Simulation summary

Q: What does r2SCAN+rVV10 on r2SCAN geometries give for amorphous LaAlO3 with one added Al atom (net charge +1, mean of the cells) (remark: not checked against measurements; a learned potential made the glass; a saddle is unconfirmed)?
A: The migration barrier over 10 Å from the lowest-energy site is 3.46 eV.

Task: estimate the PBEsol on r2SCAN geometries result for an interstitial Ca solute atom in hydrogen-containing amorphous silicon nitride (SiN:H, 20% H) (net charge 0, mean of the cells) (remark: not checked against measurements; the glass is a bond-switching model; the guest binds to a flaw of the glass in some cells; a lower path may be missing).
Answer: migration barrier over 10 Å from the lowest-energy site 2.41 eV

Task: estimate the r2SCAN result for an interstitial Li solute atom in organically modified silicate glass (SiCOH) with two methyl groups to every three Si (net charge +1, mean of the cells) (remark: not checked against measurements; the glass is a bond-switching model).
Answer: migration barrier over 10 Å from the lowest-energy site 0.82 eV

Q: What does r2SCAN give for an excess In atom dissolved in OSG (SiCOH) with 1 methyl : 3 Si (net charge +1, mean of the cells) (remark: not checked against measurements; the glass is a bond-switching model)?
A: The migration barrier over 10 Å from the lowest-energy site is 0.57 eV.

Q: What does r2SCAN give for an extra K atom in amorphous Si4O5N2 (charge +1, mean over cells) (remark: not checked against measurements; a learned potential made the glass)?
A: The migration barrier over 10 Å from the lowest-energy site is 1.95 eV.

Q: What does r2SCAN give for an extra Zn atom in amorphous SiO2 of ordinary density, built by bond switching (charge 0, mean over cells) (remark: not checked against measurements; the glass is a bond-switching model)?
A: The migration barrier over 10 Å from the lowest-energy site is 1.03 eV.

Task: estimate the r2SCAN result for amorphous Ga2O3 with one added Mo atom (net charge +4, mean of the cells) (remark: not checked against measurements; a learned potential made the glass; a saddle is unconfirmed; a lower path may be missing).
Answer: migration barrier over 10 Å from the lowest-energy site 5.24 eV

Q: What does HSE06 on r2SCAN geometries give for a single Ca impurity atom in H-free SiOC glass with 9% C (net charge +2, mean of the cells) (remark: not checked against measurements; the glass is a bond-switching model)?
A: The migration barrier over 10 Å from the lowest-energy site is 1.49 eV.

Q: What does PBEsol on r2SCAN geometries give for Li interstitial in a-SiOCN with 11% H (net charge +1, mean of the cells) (remark: not checked against measurements; the glass is a bond-switching model)?
A: The migration barrier over 10 Å from the lowest-energy site is 0.84 eV.

Q: What does PBEsol on r2SCAN geometries give for amorphous MgAl2O4 with one added K atom (net charge +1, mean of the cells) (remark: not checked against measurements; a learned potential made the glass; a lower path may be missing)?
A: The migration barrier over 10 Å from the lowest-energy site is 3.33 eV.

Task: estimate the r2SCAN result for amorphous InGaZnO4 with one added Al atom (net charge +3, mean of the cells) (remark: not checked against measurements; a learned potential made the glass; a lower path may be missing).
Answer: migration barrier over 10 Å from the lowest-energy site 3.34 eV

Task: estimate the r2SCAN result for amorphous In2O3 with one added Al atom (net charge +3, mean of the cells) (remark: not checked against measurements; a learned potential made the glass).
Answer: migration barrier over 10 Å from the lowest-energy site 3.17 eV

Q: What does DD-PBE0 on r2SCAN geometries give for Rh interstitial in hydrogenated amorphous silicon carbonitride (a-SiCN:H, 39 at.% H) (net charge 0, mean of the cells) (remark: not checked against measurements; the glass is a bond-switching model)?
A: The migration barrier over 10 Å from the lowest-energy site is 1.62 eV.

Q: What does r2SCAN+rVV10 on r2SCAN geometries give for amorphous LaAlO3 with one added Cu atom (net charge 0, mean of the cells) (remark: not checked against measurements; a learned potential made the glass; charge or spin leaves the guest in some cells)?
A: The migration barrier over 10 Å from the lowest-energy site is 1.52 eV.

Q: What does r2SCAN give for an interstitial Zn atom in phosphosilicate glass with P/Si ratio 1/8 (net charge 0, mean of the cells) (remark: not checked against measurements; the glass is a bond-switching model; an electronic state is unsure)?
A: The migration barrier over 10 Å from the lowest-energy site is 1.96 eV.

Task: estimate the PBEsol on r2SCAN geometries result for an extra Na atom in amorphous SiO2 of ordinary density, built by bond switching (charge +1, mean over cells) (remark: not checked against measurements; the glass is a bond-switching model).
Answer: migration barrier over 10 Å from the lowest-energy site 0.41 eV

Q: What does HSE06 on r2SCAN geometries give for an extra Zn atom in amorphous SiO2 with one OH group per six Si (net charge 0, mean of the cells) (remark: not checked against measurements; the glass is a bond-switching model; a lower path may be missing)?
A: The migration barrier over 10 Å from the lowest-energy site is 2.39 eV.

Task: estimate the r2SCAN+rVV10 on r2SCAN geometries result for an extra Ru atom in amorphous Nb2O5 (charge +3, mean over cells) (remark: not checked against measurements; a learned potential made the glass).
Answer: migration barrier over 10 Å from the lowest-energy site 2.24 eV

Task: estimate the DD-PBE0 on r2SCAN geometries result for amorphous SrTiO3 with one added Cu atom (net charge +2, mean of the cells) (remark: not checked against measurements; a learned potential made the glass).
Answer: migration barrier over 10 Å from the lowest-energy site 2.22 eV

Task: estimate the r2SCAN result for amorphous Nb2O5 with one added Mo atom (net charge 0, mean of the cells) (remark: not checked against measurements; a learned potential made the glass).
Answer: migration barrier over 10 Å from the lowest-energy site 2.64 eV

Task: estimate the DD-PBE0 on r2SCAN geometries result for an extra Ba atom in organosilicate glass (SiCOH) with two methyl groups to three Si (charge +2, mean over cells) (remark: not checked against measurements; the glass is a bond-switching model; a saddle is unconfirmed).
Answer: migration barrier over 10 Å from the lowest-energy site 1.74 eV

Task: estimate the r2SCAN+rVV10 on r2SCAN geometries result for an extra Rh atom in amorphous HfSiO4 (charge 0, mean over cells) (remark: not checked against measurements; a learned potential made the glass; a lower path may be missing).
Answer: migration barrier over 10 Å from the lowest-energy site 1.39 eV

Task: estimate the DD-PBE0 on r2SCAN geometries result for an extra K atom in hydrogenated amorphous silicon carbonitride (SiCN:H) with 21% H (charge +1, mean over cells) (remark: not checked against measurements; the glass is a bond-switching model; the guest binds to a flaw of the glass in some cells; a lower path may be missing).
Answer: migration barrier over 10 Å from the lowest-energy site 2.67 eV

Q: What does r2SCAN+rVV10 on r2SCAN geometries give for an extra Y atom in amorphous InGaZnO4 (charge +3, mean over cells) (remark: not checked against measurements; a learned potential made the glass)?
A: The migration barrier over 10 Å from the lowest-energy site is 3.58 eV.

Task: estimate the r2SCAN result for amorphous MgAl2O4 with one added Al atom (net charge +3, mean of the cells) (remark: not checked against measurements; a learned potential made the glass; a lower path may be missing).
Answer: migration barrier over 10 Å from the lowest-energy site 3.60 eV

Task: estimate the PBEsol on r2SCAN geometries result for amorphous SnO2 with one added Al atom (net charge +3, mean of the cells) (remark: not checked against measurements; a learned potential made the glass; charge or spin leaves the guest in some cells; a lower path may be missing).
Answer: migration barrier over 10 Å from the lowest-energy site 2.89 eV

Task: estimate the PBEsol on r2SCAN geometries result for an extra Ru atom in OSG (SiCOH) in which one quarter of the bridges are CH2 (net charge 0, mean of the cells) (remark: not checked against measurements; the glass is a bond-switching model).
Answer: migration barrier over 10 Å from the lowest-energy site 1.83 eV

Q: What does r2SCAN+rVV10 on r2SCAN geometries give for an extra K atom in hydrogenated amorphous carbon (a-C:H) with 36% H (charge 0, mean over cells) (remark: not checked against measurements; the glass is a bond-switching model; charge or spin leaves the guest in some cells; an electronic state is unsure)?
A: The migration barrier over 10 Å from the lowest-energy site is 1.55 eV.

Task: estimate the r2SCAN+rVV10 on r2SCAN geometries result for an interstitial K in p-OSG (SiCOH), CH3/Si = 2/3 (net charge +1, mean of the cells) (remark: not checked against measurements; the glass is a bond-switching model).
Answer: migration barrier over 10 Å from the lowest-energy site 0.60 eV

Q: What does r2SCAN+rVV10 on r2SCAN geometries give for amorphous SiO2 with one added Ni atom (net charge +1, mean of the cells) (remark: the same calculation in r2SCAN missed its lab check; a learned potential made the glass)?
A: The migration barrier over 10 Å from the lowest-energy site is 0.84 eV.

Q: What does r2SCAN+rVV10 on r2SCAN geometries give for amorphous MgSiO3 with one added Ru atom (net charge 0, mean of the cells) (remark: not checked against measurements; a learned potential made the glass; a lower path may be missing)?
A: The migration barrier over 10 Å from the lowest-energy site is 1.81 eV.

Task: estimate the HSE06 on r2SCAN geometries result for an excess Cu atom dissolved in OSG (SiCOH) with 1 methyl : 3 Si (net charge +1, mean of the cells) (remark: not checked against measurements; the glass is a bond-switching model).
Answer: migration barrier over 10 Å from the lowest-energy site 0.74 eV